{"formula": "InO(OH)", "sg": "Pmn2₁, orthorhombic", "xc": "r2SCAN", "In-site Vzz [×10²¹ V/m²]": 4.21, "ηQ(In)": 0.99, "abs(CQ) for In [MHz]": 78.5, "highest zero-field quadrupole resonance frequency of the In nuclei [MHz]": 12.0, "H-site Vzz [×10²¹ V/m²]": 2.10, "ηQ(H)": 0.07}
{"formula": "GeH₂At₂", "sg": "C2/m, monoclinic", "xc": "r2SCAN+rVV10", "Ge-site Vzz [×10²¹ V/m²]": 0.124, "ηQ(Ge)": 0.02, "abs(CQ) for Ge [MHz]": 0.586, "highest zero-field quadrupole resonance frequency of the Ge nuclei [MHz]": 0.098, "H-site Vzz [×10²¹ V/m²]": 3.23, "ηQ(H)": 0.00}
{"formula": "AcMnAsO₆", "sg": "P312, trigonal", "xc": "r2SCAN+U", "As-site Vzz [×10²¹ V/m²]": 0.50, "ηQ(As)": 0.08, "abs(CQ) for As [MHz]": 3.76, "highest zero-field quadrupole resonance frequency of the As nuclei [MHz]": 1.88, "O-site Vzz [×10²¹ V/m²]": -8.22, "ηQ(O)": 0.98}
{"formula": "Chevrel phase EuMo₆S₈", "xc": "r2SCAN", "Eu-site Vzz [×10²¹ V/m²]": -15.1, "ηQ(Eu)": 0.02, "abs(CQ) for Eu [MHz]": 329, "highest zero-field quadrupole resonance frequency of the Eu nuclei [MHz]": 98.7, "Mo-site Vzz [×10²¹ V/m²]": 3.24, "ηQ(Mo)": 0.83}
{"formula": "La2CoPtO6", "sg": "R-3", "xc": "r2SCAN+U", "La-site Vzz [×10²¹ V/m²]": 13.0, "ηQ(La)": 0.00, "abs(CQ) for La [MHz]": 64.9, "highest zero-field quadrupole resonance frequency of the La nuclei [MHz]": 13.9, "Co-site Vzz [×10²¹ V/m²]": 9.06, "ηQ(Co)": 0.01}
{"formula": "Ca₆N₃H₂Br", "sg": "P3̄m1, trigonal", "xc": "r2SCAN", "H-site Vzz [×10²¹ V/m²]": 0.014, "ηQ(H)": 0.00, "abs(CQ) for H [MHz]": 0.0010, "highest zero-field quadrupole resonance frequency of the H nuclei [MHz]": 0.0007, "Br-site Vzz [×10²¹ V/m²]": 12.1, "ηQ(Br)": 0.00}
{"formula": "Rb₂K₂HgAs₂", "sg": "R3̄m, rhombohedral", "xc": "r2SCAN+rVV10", "Rb-site Vzz [×10²¹ V/m²]": 6.99, "ηQ(Rb)": 0.00, "abs(CQ) for Rb [MHz]": 22.6, "highest zero-field quadrupole resonance frequency of the Rb nuclei [MHz]": 11.3, "K-site Vzz [×10²¹ V/m²]": 0.41, "ηQ(K)": 0.00}
{"formula": "Zr5Al", "sg": "P-62m", "xc": "r2SCAN", "Al-site Vzz [×10²¹ V/m²]": -0.54, "ηQ(Al)": 0.00, "abs(CQ) for Al [MHz]": 1.90, "highest zero-field quadrupole resonance frequency of the Al nuclei [MHz]": 0.571}
{"formula": "Mg2Rh5Si2As", "sg": "P4/mbm", "xc": "r2SCAN", "Mg-site Vzz [×10²¹ V/m²]": 1.25, "ηQ(Mg)": 0.35, "abs(CQ) for Mg [MHz]": 5.99, "highest zero-field quadrupole resonance frequency of the Mg nuclei [MHz]": 1.76, "Si-site Vzz [×10²¹ V/m²]": -3.12, "ηQ(Si)": 0.28}
{"formula": "K3Os(SO2)(CN)4·H2O", "sg": "P-1", "xc": "r2SCAN+rVV10", "S-site Vzz [×10²¹ V/m²]": 7.54, "ηQ(S)": 0.31, "abs(CQ) for S [MHz]": 12.7, "highest zero-field quadrupole resonance frequency of the S nuclei [MHz]": 6.43}
{"formula": "RbK₂CdH₅", "sg": "I4/mcm, tetragonal", "xc": "r2SCAN", "Rb-site Vzz [×10²¹ V/m²]": -2.83, "ηQ(Rb)": 0.00, "abs(CQ) for Rb [MHz]": 9.15, "highest zero-field quadrupole resonance frequency of the Rb nuclei [MHz]": 4.57, "K-site Vzz [×10²¹ V/m²]": -1.51, "ηQ(K)": 0.26}
{"formula": "AcScO₂S", "sg": "P4mm, tetragonal", "xc": "r2SCAN", "Sc-site Vzz [×10²¹ V/m²]": 5.16, "ηQ(Sc)": 0.00, "abs(CQ) for Sc [MHz]": 27.5, "highest zero-field quadrupole resonance frequency of the Sc nuclei [MHz]": 5.89, "Ac-site Vzz [×10²¹ V/m²]": 15.7, "ηQ(Ac)": 0.00}